First-principles data

formula  symmetry  method  remark  result
Nb-Mo-Cu-Al compound NbMo₃Cu₂Al₆  P3m1  PET-OMat-S (machine-learned potential)  -  VRH shear modulus G 89.15 GPa; aggregate Young's modulus Y (VRH) 223.4 GPa; maximum phonon frequency at Γ (simulation cell) 550.4 cm-1; ΔH_mix relative to Nb₂CuAl₃ (P63/mmc) and Mo₂CuAl₃ (P63/mmc) 1.514 meV/atom; Poisson's ratio (Voigt–Reuss–Hill average) 0.253; longitudinal sound velocity vl (polycrystalline) 6.503 km/s
Ba₃SrPBr₅  Imm2  MACE-MPA-0+D3(BJ) (machine-learned potential)  -  VRH shear modulus G 12.40 GPa; aggregate Young's modulus Y (VRH) 31.99 GPa; maximum phonon frequency at Γ (simulation cell) 208.4 cm-1; Poisson's ratio (Voigt–Reuss–Hill average) 0.290; longitudinal sound velocity vl (polycrystalline) 3.156 km/s; transverse wave speed cT in a polycrystalline solid 1.717 km/s
Ga₆PSb₅  C2  DFT (PBEsol)  -  VRH shear modulus G 33.80 GPa; aggregate Young's modulus Y (VRH) 84.36 GPa; maximum phonon frequency at Γ (simulation cell) 328.5 cm-1; Poisson's ratio (Voigt–Reuss–Hill average) 0.248; empirically estimated Vickers hardness 5.104 GPa; longitudinal sound velocity vl (polycrystalline) 4.305 km/s
Co-Pt-Ni-Al compound CoPtNi₂Al₂  P4mm  PET-OMat-S (machine-learned potential)  -  VRH shear modulus G 52.11 GPa; aggregate Young's modulus Y (VRH) 142.0 GPa; second-order elastic constant C11 213.1 GPa; second-order elastic constant C12 134.3 GPa; second-order elastic constant C13 167.5 GPa; second-order elastic constant C33 180.3 GPa
WIrO₄ (tungsten iridium oxide)  Cmmm  PET-OMat-S (machine-learned potential)  doubtful: it relaxed to a cell whose proportions differ from the given one's by over 8%  VRH shear modulus G 89.53 GPa; aggregate Young's modulus Y (VRH) 239.3 GPa; Poisson's ratio (Voigt–Reuss–Hill average) 0.337; longitudinal sound velocity vl (polycrystalline) 5.865 km/s; transverse wave speed cT in a polycrystalline solid 2.912 km/s; θD from the mean sound velocity 430.6 K
Ni2AuCuSn4  P-3m1  MACE-MPA-0 (machine-learned potential)  -  VRH shear modulus G 34.70 GPa; aggregate Young's modulus Y (VRH) 91.70 GPa; second-order elastic constant C11 124.2 GPa; second-order elastic constant C12 71.97 GPa; second-order elastic constant C13 54.00 GPa; second-order elastic constant C33 163.1 GPa
LiAl₄InS₄Se₄  P-42m  PET-OMAD-S (machine-learned potential)  -  VRH shear modulus G 17.49 GPa; aggregate Young's modulus Y (VRH) 44.89 GPa; second-order elastic constant C11 60.28 GPa; second-order elastic constant C12 48.19 GPa; second-order elastic constant C13 19.42 GPa; second-order elastic constant C33 38.83 GPa
Hf₂Ta₂V₃C₇ (hafnium tantalum vanadium carbide)  R-3m  PET-OMat-S (machine-learned potential)  -  VRH shear modulus G 179.2 GPa; aggregate Young's modulus Y (VRH) 440.6 GPa; second-order elastic constant C11 510.0 GPa; second-order elastic constant C12 149.1 GPa; second-order elastic constant C13 162.8 GPa; second-order elastic constant C33 475.0 GPa